DFT results

compound; symmetry; method; computed band gap [eV]
Sr3CdO4; Pm-3m; r2SCANh; 1.85
ZrHfO4; P-4m2, #115; HSE06; 5.96